| Crystal | System | Method | Remark | Change in adsorbate binding energy from the clean surface (positive = weakened, negative = strengthened) [eV] |
|---|---|---|---|---|
| Ru(C2H5)Cp(CO)2 adsorbed on Ru(10-15) precovered with 8.9 O per nm² | 1.69 nm² cell | RPBE//rev-vdW-DF2 | the same calculation in rev-vdW-DF2 missed its lab check on clean surfaces; the layer rearranges into a higher form than its reference, and a lower one may exist; the layer has a lower arrangement that the search missed; the search may have missed a lower arrangement of the layer; it binds differently on the clean surface | 0.59 |